DFT results

| crystal | case | theory | remark | result |
|---|---|---|---|---|
| metal-insulator-metal stack (amorphous HfO2, TaN(001) electrodes, O excess of 4.8 atoms/nm²) | Ta atom (bonded to 3 O at 1.99 to 2.12 Å and 5 N at 2.19 to 2.52 Å; bonded to the added O; 0.5 Å outside the electrode's outer plane) at interstitial O (2.2 Å into the amorphous HfO2 from the electrode's outer plane) in a stack | PBEsol ΔSCF on r2SCAN geometries | atoms' shifts narrowly missed their lab check; one small model of the interface; the stack has a lower, rebuilt form | Ta 4f BE shift vs. TaF5(g) (solid from E_F, gas from E_vac) -10.27 eV; Ta 4f BE shift vs. the mean BE inside the defect-free electrode 1.12 eV; Ta 4f core-level shift in the initial-state approximation, relative to the average for atoms inside the electrode in the absence of the defect 1.05 eV; Ta 4f BE shift due to core-hole screening, relative to the mean line inside the electrode with the defect absent 0.07 eV |
| metal-insulator-metal stack (amorphous SiO2, TaN(001) electrodes, O excess of 4.0 atoms/nm²) | Ta atom (bonded to 6 N at 2.15 to 2.23 Å and 1 Ta at 2.73 Å; 2.3 Å into the electrode from the electrode's outer plane) in a stack | LAK ΔSCF on r2SCAN geometries | atoms' shifts narrowly missed their lab check; one small model of the interface | Ta 4f BE shift vs. TaF5(g) (solid from E_F, gas from E_vac) -11.95 eV; Ta 4f core-level shift relative to the mean binding energy inside the electrode -0.22 eV |
| monoclinic-phase HfO2(001) capacitor with TaC(001) electrodes | Ta atom (bonded to 5 C at 2.05 to 2.31 Å; in the electrode's outer plane) in a stack | PBEsol ΔSCF on r2SCAN geometries | atoms' shifts narrowly missed their lab check; one small model of the interface | Ta 4f BE shift vs. TaF5(g) (solid from E_F, gas from E_vac) -11.81 eV; Ta 4f core-level shift relative to the mean binding energy inside the electrode -0.21 eV; initial-state ΔBE(Ta 4f) vs. mean line in the electrode interior -0.21 eV; total minus initial-state Ta 4f core-level shift, both referenced to the mean line inside the electrode 0.00 eV |
| metal-insulator-metal stack (amorphous Al2O3, TaN(001) electrodes, O excess of 4.8 atoms/nm²) | Ta atom (bonded to 1 O at 2.11 Å, 5 N at 2.21 to 2.33 Å and 1 Ta at 2.73 Å; in the electrode's outer plane) in a stack | r2SCAN ΔSCF | atoms' shifts narrowly missed their lab check; one small model of the interface; the stack has a lower, rebuilt form | Ta 4f BE shift vs. TaF5(g) (solid from E_F, gas from E_vac) -11.91 eV; Ta 4f core-level shift relative to the mean binding energy inside the electrode -0.17 eV |